Ga-doped ZnO (P63mc, 2.78% of Zn sites substituted, 1.2×10²¹ cm⁻³), periodic charge-neutral doping, pristine r2SCAN lattice constants, SOC not included
functional: HSE06 on r²SCAN geometries
remark: not checked against measurements
Fermi level above the conduction band edge (undoped host with as many electrons in jellium): 1.214 eV

InGaZnO₄:Sn (R3m, 25% substitution on the In site, [Sn] = 3.1×10²¹ cm⁻³), periodically doped crystal, Ga and Zn segregated by layer, neutral dopants, cell held at the pristine r2SCAN size and shape, no spin-orbit interaction
functional: HSE06 on r²SCAN geometries
remark: not checked against measurements
Fermi level above the conduction band edge (undoped host with as many electrons in rigid bands): 2.006 eV
density of states at the Fermi level (undoped host with as many electrons in rigid bands): 3.2e+21 per eV per cm³

β-Ga₂O₃:Zr (C2/m) with [Zr] = 3.2×10²¹ cm⁻³ (8.33% of the Ga sites), ordered array of neutral impurities, 6 nearest-neighbor O, pure host's r2SCAN lattice, spin-orbit coupling neglected
functional: LAK on r²SCAN geometries
remark: not checked against measurements
Fermi level above the conduction band edge (undoped host with as many electrons in rigid bands): 1.880 eV
density of states at the Fermi level (undoped host with as many electrons in rigid bands): 3.6e+21 per eV per cm³

0.781 at.% Bi-substituted Si (Fd-3m, impurity density 3.9×10²⁰ cm⁻³), periodic charge-neutral doping, pristine r2SCAN lattice constants, SOC not included
functional: TASK on r²SCAN geometries
remark: not checked against measurements
Fermi level above the conduction band edge (undoped host with as many electrons in jellium): 0.169 eV

SiGe (F-43m) with Bi on 3.7% of the Ge sites (8.7×10²⁰ cm⁻³), ordered alloy, periodic array of neutral dopants, at the undoped r2SCAN lattice, no spin-orbit coupling
functional: HSE06 on r²SCAN geometries
remark: not checked against measurements
Fermi level above the conduction band edge (undoped host with as many electrons in rigid bands): 0.269 eV
density of states at the Fermi level (undoped host with as many electrons in rigid bands): 5.2e+21 per eV per cm³

InGaZnO₄:Ge (R3m, 25% substitution on the Zn site, [Ge] = 3.1×10²¹ cm⁻³), periodically doped crystal, Ga and Zn segregated by layer, neutral dopants, cell held at the pristine r2SCAN size and shape, no spin-orbit interaction
functional: HSE06 on r²SCAN geometries
remark: not checked against measurements
Fermi level above the conduction band edge (undoped host with as many electrons in rigid bands): 2.748 eV
density of states at the Fermi level (undoped host with as many electrons in rigid bands): 5.3e+21 per eV per cm³

Bi-doped 3C-SiC (F-43m) with 3.12% of the Si sites substituted (1.5×10²¹ cm⁻³), periodic charge-neutral doping, pristine r2SCAN lattice constants, SOC not included
functional: TASK on r²SCAN geometries
remark: not checked against measurements
Fermi level above the conduction band edge (undoped host with as many electrons in jellium): 0.691 eV

β-phase Ga₂O₃ (C2/m) doped on Ga sites to W/(W + Ga) = 2.5 at.% (9.5×10²⁰ W atoms/cm³), ordered array of neutral impurities, 6 nearest-neighbor O, pure host's r2SCAN lattice, spin-orbit coupling neglected
functional: DFT-r2SCAN
remark: not checked against measurements; dopant states pin the Fermi level, so the carrier count is an estimate
Fermi level above the conduction band edge: 0.405 eV

heavily chlorine-doped SnO₂ (P42/mnm) with 1.56% oxygen-site substitution (8.6×10²⁰ cm⁻³), periodic doping, neutral dopants in a C_2v configuration, cell held at the pristine r2SCAN size and shape, no spin-orbit interaction
functional: TASK on r²SCAN geometries
remark: not checked against measurements; another form is close in energy, and other methods may prefer it
Fermi level above the conduction band edge: 1.023 eV

As-doped 3C-SiC (F-43m) with 3.12% of the C sites substituted (1.5×10²¹ cm⁻³), periodic charge-neutral doping, pristine r2SCAN lattice constants, SOC not included
functional: HSE06 on r²SCAN geometries
remark: not checked against measurements; the Fermi level is uncertain
Fermi level above the conduction band edge: 0.587 eV

β-Ga2O3 (C2/m) with Br on 2.78% of the O sites (1.6×10²¹ cm⁻³), periodic array of neutral dopants, site beside 3 Ga (1 of them tetrahedral), at the undoped r2SCAN lattice, no spin-orbit coupling
functional: HSE06 on r²SCAN geometries
remark: not checked against measurements; forms that distort the whole host were lower
Fermi level above the conduction band edge (undoped host with as many electrons in jellium): 1.434 eV

In2O3 (Ia-3) with Sn on 3.12% of the In sites (9.5×10²⁰ cm⁻³), periodic array of neutral dopants, site beside 6 O, at the undoped r2SCAN lattice, site symmetry -3, no spin-orbit coupling
functional: LAK on r²SCAN geometries
remark: not checked against measurements; another form is close in energy, and other methods may prefer it
Fermi level above the conduction band edge (undoped host with as many electrons in rigid bands): 1.172 eV
density of states at the Fermi level (undoped host with as many electrons in rigid bands): 1.6e+21 per eV per cm³

4H-SiC (P63mc) with As on 1.56% of the C sites (7.6×10²⁰ cm⁻³), periodic array of neutral dopants, site beside 4 Si (hexagonal), at the undoped r2SCAN lattice, site symmetry 3m, no spin-orbit coupling
functional: HSE06 on r²SCAN geometries
remark: not checked against measurements; another form is close in energy, and other methods may prefer it
Fermi level above the conduction band edge (undoped host with as many electrons in jellium): 0.291 eV

phosphorus-doped SiGe (F-43m) with a dopant concentration of 7.3×10²⁰ atoms/cm³ (3.12% of the germanium replaced), ordered alloy, neutral dopants in a periodic supercell, undoped r2SCAN lattice parameters, without SOC
functional: TASK on r²SCAN geometries
remark: not checked against measurements
Fermi level above the conduction band edge: 0.224 eV

InGaZnO₄:Ta (R3m, 11.1% substitution on the Ga site, [Ta] = 1.4×10²¹ cm⁻³), periodically doped crystal, Ga and Zn segregated by layer, neutral dopants, cell held at the pristine r2SCAN size and shape, no spin-orbit interaction
functional: LAK on r²SCAN geometries
remark: not checked against measurements
Fermi level above the conduction band edge: 1.770 eV

heavily niobium-doped SnO₂ (P42/mnm) with 2.08% tin-site substitution (5.7×10²⁰ cm⁻³), periodic charge-neutral doping, pristine r2SCAN lattice constants, SOC not included
functional: TASK on r²SCAN geometries
remark: not checked against measurements; dopant states pin the Fermi level, so the carrier count is an estimate
Fermi level above the conduction band edge (undoped host with as many electrons in rigid bands): 0.674 eV
density of states at the Fermi level (undoped host with as many electrons in rigid bands): 1e+21 per eV per cm³

tellurium-doped InP (F-43m) with a dopant concentration of 3.1×10²⁰ atoms/cm³ (1.56% of the phosphorus replaced), ordered neutral dopants, r2SCAN+rVV10 lattice parameters of the pristine host, spin-orbit coupling neglected
functional: LAK on r²SCAN geometries
remark: not checked against measurements
Fermi level above the conduction band edge (undoped host with as many electrons in rigid bands): 0.729 eV
density of states at the Fermi level (undoped host with as many electrons in rigid bands): 2.4e+21 per eV per cm³

β-Ga₂O₃:Ge (C2/m) with [Ge] = 1.6×10²¹ cm⁻³ (4.17% of the Ga sites), neutral dopant in a periodic supercell, site coordinated by 4 O, undoped r2SCAN lattice parameters, C_s site symmetry, without SOC
functional: DFT-r2SCAN
remark: not checked against measurements; another form is close in energy, and other methods may prefer it
Fermi level above the conduction band edge (undoped host with as many electrons in jellium): 1.364 eV

Si₃Ge (P-4m2) doped with 7.5×10²⁰ cm⁻³ phosphorus (6.25% of the Ge sites), ordered alloy, neutral dopants in a periodic supercell, undoped r2SCAN lattice parameters, without SOC
functional: TASK on r²SCAN geometries
remark: not checked against measurements
Fermi level above the conduction band edge (undoped host with as many electrons in rigid bands): 0.456 eV
density of states at the Fermi level (undoped host with as many electrons in rigid bands): 4e+21 per eV per cm³

SnO2 (P42/mnm) with Ta on 4.17% of the Sn sites (1.1×10²¹ cm⁻³), periodic array of neutral dopants, at the undoped r2SCAN lattice, no spin-orbit coupling
functional: DFT-r2SCAN
remark: not checked against measurements
Fermi level above the conduction band edge (undoped host with as many electrons in jellium): 1.297 eV

In2O3 (Ia-3) with Cl on 4.17% of the O sites (1.9×10²¹ cm⁻³), periodic array of neutral dopants, at the undoped r2SCAN lattice, no spin-orbit coupling
functional: LAK on r²SCAN geometries
remark: not checked against measurements
Fermi level above the conduction band edge (undoped host with as many electrons in jellium): 1.660 eV

Ga-doped ZnO (P63mc, 6.25% of Zn sites substituted, 2.6×10²¹ cm⁻³), periodic charge-neutral doping, pristine r2SCAN lattice constants, SOC not included
functional: DFT-r2SCAN
remark: not checked against measurements
Fermi level above the conduction band edge (undoped host with as many electrons in jellium): 1.785 eV

4H-SiC:P (P63mc, 0.781% of C sites, [P] = 3.8×10²⁰ cm⁻³), neutral dopants periodically arranged on quasi-cubic sites (4 Si neighbors, symmetry 3m), undoped lattice constants from r2SCAN, SOC omitted
functional: DFT-r2SCAN
remark: not checked against measurements; another form is close in energy, and other methods may prefer it
Fermi level above the conduction band edge: 0.198 eV

β-Ga2O3 (C2/m) with Ta on 1.67% of the Ga sites (6.3×10²⁰ cm⁻³), periodic array of neutral dopants, site beside 6 O, at the undoped r2SCAN lattice, no spin-orbit coupling
functional: DFT-r2SCAN
remark: not checked against measurements
Fermi level above the conduction band edge (undoped host with as many electrons in jellium): 0.840 eV